DFT results

In experiments on MoO3 (Pnma), the formation enthalpy is -744.6 kJ/mol, or -1.929 eV/atom (298 K). Calculations on the molybdenum oxide MoO3 (Cmcm, no. 63) with r2SCAN+rVV10 (remark: doubtful: it includes the strain energy of another functional's geometry) yield an enthalpy of formation of -2.1 eV atom⁻¹.
Calculations on ScFePd (Imma) with PBE yield an enthalpy of formation of -0.4 eV atom⁻¹.
Calculations on GeAs2CTe5 (P3m1, no. 156) with MACE-MPA-0 (machine-learned potential) (remark: doubtful: it includes the strain energy of another functional's geometry) yield an enthalpy of formation of 0.4 eV atom⁻¹.
With LDA, we obtain for HfSiC2 (R3m, no. 160) (remark: doubtful: it includes the strain energy of another functional's geometry) an enthalpy of formation of 0.0 eV atom⁻¹.
Calculations on the titanium zirconium carbide TiZrC2 (P4/nmm, no. 129) with PBEsol yield an enthalpy of formation of -0.8 eV atom⁻¹.
Calculations on the yttrium gallium nitride YGaN2 (P4/mmm, no. 123) with PBEsol yield an enthalpy of formation of -1.0 eV atom⁻¹.
When WSnO4 (phase not stated) is measured, the formation enthalpy is -1163 kJ/mol, or -2.009 eV/atom (298 K). With PBEsol, we obtain for the tungsten tin oxide WSnO4 (P4/mmm, no. 123) (remark: doubtful: it includes the strain energy of another functional's geometry) an enthalpy of formation of -1.6 eV atom⁻¹.
Calculations on In3AlP3Sb (Pmm2, no. 25) with PET-OMAD-S (machine-learned potential) yield an enthalpy of formation of -0.2 eV atom⁻¹.
With PBE, we obtain for the lead zirconium ruthenium oxide Pb2ZrRuO6 (Pmm2, no. 25) an enthalpy of formation of -1.7 eV atom⁻¹.
Calculations on Cu3Bi intermetallic (Fm-3m, no. 225) with PET-OMat-S (machine-learned potential) yield an enthalpy of formation of 0.3 eV atom⁻¹.
Calculations on the scandium aluminum nitride ScAlN2 (Cm, no. 8) with r2SCAN yield an enthalpy of formation of -1.7 eV atom⁻¹.
Calculations on PtCo3V2Si2 (Pm) with r2SCAN yield an enthalpy of formation of -0.2 eV atom⁻¹.
With PBE+D3(BJ), we obtain for Cd2AsI (R3m, no. 160) an enthalpy of formation of -0.3 eV atom⁻¹.
Calculations on the vanadium tantalum silicide VTaSi2 (Immm, no. 71) with PBE (remark: doubtful: it includes the strain energy of another functional's geometry) yield an enthalpy of formation of -0.2 eV atom⁻¹.
Calculations on the chromium cadmium telluride CrCdTe2 (R3m, no. 160) with PET-OMat-S (machine-learned potential) yield an enthalpy of formation of -0.1 eV atom⁻¹.
Calculations on Sn2S3Se (P-6m2, no. 187) with PBE+D3(BJ) yield an enthalpy of formation of -0.2 eV atom⁻¹.